DFT results

Formula & Symmetry & Case & Functional & Remark & Result & experimental value \\
\hline
Zr$_{2}$ScICl$_{6}$ & P312, no. 149 & - & HSE & - & calculated energy band gap 0.33 eV & - \\
VCuRb$_{2}$S$_{4}$ & Fddd, no. 70 & - & r²SCAN & - & formation energy per atom -1.22 eV atom⁻¹ & - \\
Be$_{2}$NaRbF$_{6}$ & P2$_{1}$, no. 4 & - & r²SCAN & - & net magnetization 0.00 μ_B/atom & - \\
LuNpN2 & P4/nmm & - & r²SCAN & metallic, and in good metals electrons carry most of the heat & Debye sound velocity 3.17 km s⁻¹; max. P-wave velocity V$_{P}$ over all directions 5.36 km s⁻¹; slowest speed of sound in any crystal direction 2.66 km s⁻¹; characteristic acoustic impedance of the polycrystalline material 63.6 MRayl; amorphous limit of the lattice thermal conductivity at 300 K from the Cahill model 0.91 W/mK & - \\
SnK$_{2}$Br$_{6}$ & P2$_{1}$, no. 4 & - & GGA-PBEsol & - & formation energy per atom -1.16 eV atom⁻¹ & SnK2Br6 (phase not stated): formation enthalpy = -1218 kJ/mol (298 K) \\
AlBN$_{2}$ & I$\bar{4}$2d, no. 122 & - & HSE & - & calculated energy band gap 4.17 eV & - \\
BaCrPF & P4/nmm & - & r²SCAN & - & calculated energy band gap 0.00 eV & - \\
CaKSb & P4/nmm, no. 129 & - & GGA-PBE & - & V/N 39.6 Å³/atom & - \\
LiNaTe & P6$_{3}$/mmc, no. 194 & - & r2SCAN+rVV10 & - & theoretical density 3.59 g/cc; cohesive energy per atom 2.87 eV atom⁻¹ & - \\
La3Tl & Pm-3m & no spin & r²SCAN & - & modulus of elasticity in shear 15 GPa; modulus of elasticity 39 GPa & - \\
Mn$_{3}$Sr$_{4}$O$_{8}$Cl$_{2}$ & I4/mmm, no. 139 & - & r²SCAN & - & theoretical density 4.95 g/cc; formation energy with respect to competing phases -1 meV per atom; cohesive energy per atom 5.16 eV atom⁻¹ & - \\
Zn$_{4}$KSb$_{3}$O$_{12}$ & R3, no. 146 & - & GGA-PBE & - & net magnetization 0.00 μ_B/atom & - \\